Computed values

With r2SCAN ΔSCF on r2SCAN+rVV10 geometries, we obtain for a C atom (bonded to H, C and N; one of 2 alike) of intact adsorbed 1,3-dimethylimidazol-2-ylidene on amorphous SiO<sub>2</sub> after drying, with 1.4 free OH/nm² and exposed, strained Si centers (adsorption density 0.69 nm⁻²) (remark: its lab check passed, but had no case like this; one small patch, and a learned potential made the glass; the surface is metastable, as it has a lower form) a core-level C 1s binding energy (from the vacuum level of the adsorbate-free surface, calibrated to one measured line) of 292.35 eV.
With RPBE ΔSCF on r2SCAN+rVV10 geometries, we obtain for a C atom (bonded to 2 H, C and S) of intact adsorbed HexSH on bare Ru(0001) surface (adsorption density 0.99 nm⁻²) (remark: its lab check passed, but had no case like this; at best metastable, as a reacted form is lower) a core-level C 1s binding energy (from the Fermi level, calibrated to one measured line) of 284.92 eV.
Calculations on a C atom (in C3H9Si; bonded to 3 H and Si; one of 3 alike) of the adsorbed product of the step Si-H* + SiMe3(NMe2) → Si-SiMe3* + HNMe2 on Si(110) with a full monolayer of H, one bound to each top Si atom (adsorption density 0.80 nm⁻²) with r2SCAN ΔSCF on r2SCAN+rVV10 geometries (remark: its lab check passed, but had no case like this; the product may have lower forms) yield a core-level C 1s binding energy (from the vacuum level of the adsorbate-free surface, calibrated to one measured line) of 288.70 eV.
Calculations on a C atom (in C4MoO4; bonded to O and Mo, and to Rh of the surface) of reacted Mo(CO)6 (split into C4MoO4 (on Rh) and 2 × CO (on Rh)) on bare Rh(111) surface (adsorption density 1.01 nm⁻²) with PBEsol ΔSCF on r2SCAN+rVV10 geometries (remark: its lab check passed, but had no case like this; other products may be lower) yield a core-level C 1s binding energy (from the Fermi level, calibrated to one measured line) of 285.22 eV.
Calculations on a C atom (bonded to H and 2 C, and to 2 Mo of the surface) of intact adsorbed aniline on bare Mo(110) (coverage 0.89 per nm²) with RPBE ΔSCF on r2SCAN+rVV10 geometries (remark: its lab check passed, but had no case like this) yield a core-level C 1s binding energy (from the Fermi level, calibrated to one measured line) of 284.62 eV.
With r2SCAN ΔSCF on r2SCAN+rVV10 geometries, we obtain for a C atom (in C3H8N; bonded to 2 H, N and C) of the adsorbed product of the step Hf(NEtMe)4 → Hf(NEtMe)3* + NEtMe* on clean α-Al<sub>2</sub>O<sub>3</sub>(0001) (adsorption density 0.73 nm⁻²) (remark: its lab check passed, but had no case like this; the product may have lower forms) a core-level C 1s binding energy (from the vacuum level of the adsorbate-free surface, calibrated to one measured line) of 289.51 eV.
Calculations on a C atom (in C3H12HfN3; bonded to 3 H and C) of the adsorbed product of the step N-Hf(NH2)(NEtMe)2* + NH3 → N-Hf(NH2)2(NEtMe)* + HNEtMe (earlier: Hf(NEtMe)4 binds at N-H and loses NEtMe as HNEtMe, then NH3 replaces the grafted group's NEtMe with NH2, releasing HNEtMe) on β-Si<sub>3</sub>N<sub>4</sub> (0001) with surface densities of 6.0 nm⁻² for NH<sub>2</sub> and 6.0 nm⁻² for NH (adsorption density 0.67 nm⁻²) with HSE06 ΔSCF on r2SCAN+rVV10 geometries (remark: its lab check passed, but had no case like this; the product may have lower forms) yield a core-level C 1s binding energy (from the vacuum level of the adsorbate-free surface, calibrated to one measured line) of 288.50 eV.
With PBEsol ΔSCF on r2SCAN+rVV10 geometries, we obtain for a C atom (bonded to 3 H and C) of intact adsorbed BuPO3H2 on hydroxylated monoclinic HfO<sub>2</sub> (-111) facet with 2.3 terminal OH and 2.3 μ-OH groups per nm² (adsorption density 0.76 nm⁻²) (remark: its lab check passed, but had no case like this; at best metastable, as a reacted form is lower) a core-level C 1s binding energy (from the vacuum level of the adsorbate-free surface, calibrated to one measured line) of 289.65 eV.
Calculations on a C atom (bonded to H and 2 C, and to O of the surface) of intact adsorbed aniline on p(2×2)-O/Ir(111) (0.25 ML, fcc hollow) (adsorption density 0.98 nm⁻²) with r2SCAN ΔSCF on r2SCAN+rVV10 geometries (remark: its lab check passed, but had no case like this; a bond of the surface opens) yield a core-level C 1s binding energy (from the Fermi level, calibrated to one measured line) of 285.64 eV.
With RPBE ΔSCF on r2SCAN+rVV10 geometries, we obtain for a C atom (bonded to 3 H and Si; one of 3 alike) of intact adsorbed SiMe3(NMe2) on bare C54-TiSi2(001) (coverage 0.64 per nm²) (remark: its lab check passed, but had no case like this; the thin slab distorts; the surface is metastable, as it has a lower form; a bond of the surface opens; the hole is probably overscreened in this small cell; a charge-transfer final state, so the main line may lie higher) a core-level C 1s binding energy (from the Fermi level, calibrated to one measured line) of 285.45 eV.